Relaxed structures from a DFT study of Ti(OiPr)4 adsorbed on bare Si0.5Ge0.5(100), with buckled dimers (p(2×2))

They can include metastable forms and reference structures, such as a clean host or a free molecule. Learned potentials proposed many of the starting structures, and made any amorphous part.

The free adsorbate (C12H28O4Ti), relaxed in r2SCAN+rVV10:
45
C12H28O4Ti
Ti -0.111 0.081 -0.352
C -2.559 2.618 -0.453
C -1.642 2.359 -1.637
C -0.553 3.412 -1.761
O -1.057 1.077 -1.526
H -3.315 1.836 -0.376
H -1.977 2.629 0.474
H -3.062 3.582 -0.553
H -2.241 2.351 -2.558
H -0.987 4.403 -1.902
H 0.056 3.422 -0.854
H 0.095 3.19 -2.609
C 0.875 0.49 3.077
C 1.173 1.573 2.055
C 2.627 2.01 2.083
O 0.858 1.116 0.756
H -0.167 0.174 3.009
H 1.509 -0.38 2.892
H 1.07 0.852 4.088
H 0.536 2.445 2.26
H 2.816 2.761 1.316
H 2.882 2.433 3.056
H 3.278 1.154 1.896
C 3.338 -1.097 -1.052
C 2.038 -1.882 -0.992
C 2.026 -3.055 -1.956
O 0.955 -1.026 -1.312
H 4.186 -1.727 -0.774
H 3.498 -0.723 -2.065
H 3.298 -0.244 -0.373
H 1.898 -2.263 0.032
H 2.153 -2.694 -2.979
H 1.079 -3.591 -1.896
H 2.836 -3.751 -1.728
C -1.746 -3.137 -0.079
C -2.199 -1.925 0.717
C -3.519 -1.364 0.216
O -1.207 -0.923 0.667
H -2.476 -3.945 -0.004
H -0.786 -3.5 0.293
H -1.627 -2.87 -1.132
H -2.309 -2.21 1.773
H -4.307 -2.116 0.278
H -3.815 -0.499 0.81
H -3.417 -1.05 -0.826
